Computed values

Within r²SCAN ΔSCF on HSE06 geometries, an O atom (bonded to 2 Si at 1.64 to 1.67 Å with an angle of 122°; 4.5 Å from the defect's centre; 0.9 Å into the amorphous SiO2 from the interface at the Si face (0001) of 4H-SiC) at an O vacancy (charge 0; 3.0 Å into the amorphous SiO2 from the interface at the Si face (0001) of 4H-SiC) in a stack of nitrided SiO2 on the polar faces of 4H-SiC (remark: atoms' shifts narrowly missed their lab check; one small model of the interface) is found to have a defect-induced shift in the O 1s binding energy of the same atom of -0.02 eV.
Within PBEsol ΔSCF on r²SCAN+rVV10 geometries, an O atom (bonded to C, and to Si of the surface) of intact adsorbed HCOOH on clean (010)-oriented NiSi surface (Pnma convention, b shorter than a and c) (coverage 0.89 per nm²) (remark: not checked against measurements; the thin slab distorts; the surface is metastable, as it has a lower form) is found to have an O 1s core-electron binding energy shift (ΔCEBE) relative to O bound to C in an isolated HCOOH molecule once the adsorbate-free substrate's work function is added of -2.41 eV.
An O atom (neighbours Ga at 1.88 Å (which has 4 O), Zn at 2.04 Å (4 O), Zn at 2.04 Å (5 O), In at 2.14 Å (5 O)) in amorphous InGaZnO4 (defect-free, quenched sample 6) was studied in r²SCAN ΔSCF (remark: not checked against measurements; a learned potential made the glass), where its O 1s core-level binding energy shift relative to the O average in the defect-free film equals 0.68 eV.
Within r²SCAN ΔSCF on r²SCAN+rVV10 geometries, an O atom (in C3H6O2; bonded to C, and to Si of the surface) of reacted EtCOOH (inserted into a surface Si-Si bond) on silicon (100) surface (2×1) whose dimers each carry one hydrogen atom and one OH group, with all the groups on the same side of the row (coverage 0.85 per nm²) (remark: not checked against measurements; other products may be lower) is found to have a core-level O 1s binding-energy shift (relative to O bonded to C in gaseous EtCOOH) of -1.71 eV, an initial-state part of the O 1s shift (relative to O bonded to C in gaseous EtCOOH) of 0.74 eV and a final-state (screening) part of the O 1s shift (relative to O bonded to C in gaseous EtCOOH) of -2.45 eV.
An O–O defect pair (O$_\text{i}$–O$_\text{i}$) in β-Si$_3$N$_4$ (charge -2, on the N site with 3 Si at 1.73 to 1.74 Å, atom: O with 2 Si at 1.61 to 1.76 Å, part of the defect) was studied in HSE06 ΔSCF on r²SCAN geometries (remark: such values missed their lab check), where its ΔE$_B$(O 1s) relative to O_N (q = +1) equals -4.36 eV.
An O atom (in a molecule with no bond to the surface; bonded to C and Hf) of intact adsorbed Hf(MeCp)2Me(OMe) on CH$_3$-functionalized a-SiO$_2$ with 4.1 Si-CH$_3$ sites per nm² (coverage 0.69 per nm²) was studied in PBEsol ΔSCF on r²SCAN+rVV10 geometries (remark: not checked against measurements; one small patch, and a learned potential made the glass), where its core-level O 1s binding-energy shift (relative to O bonded to C and Hf in gaseous Hf(MeCp)2Me(OMe)) equals -0.80 eV.
An O atom (of a hydroxyl; neighbours Zn at 2.06 Å (which has 4 O), In at 2.24 Å (6 O), In at 2.30 Å (6 O); H at 0.972 Å; 0.97 Å from the defect) at interstitial H (charge -1; as a hydroxyl; nearest metals Zn at 2.5 Å, In at 2.6 Å, In at 2.7 Å, In at 3.4 Å and In at 3.6 Å) in amorphous In-Ga-Zn oxide (In:Ga:Zn = 10:1:1) was studied in HSE06 ΔSCF on r²SCAN geometries (remark: a learned potential made the glass; it may ionize in a larger cell; metals trap two of the electrons, and in HSE06 such forms are almost never as stable as charge +1; includes a lasting rearrangement of the glass; without the cell's charged background, about 0.2 eV higher per unit of positive charge), where its O 1s core-level binding energy shift relative to the O average in the defect-free film equals 2.18 eV.
Within HSE06 ΔSCF, an O atom (bonded to 2 Zn at 1.92 to 2.04 Å and 1 In at 2.04 Å; 6.6 Å into the amorphous InGaZn4O7 from the interface) in a stack of amorphous Al2O3 on amorphous InGaZn4O7 (remark: atoms' shifts narrowly missed their lab check; one small model of the interface) is found to have a ΔBE(O 1s) vs. the amorphous InGaZn$_4$O$_7$ interior mean of -0.36 eV.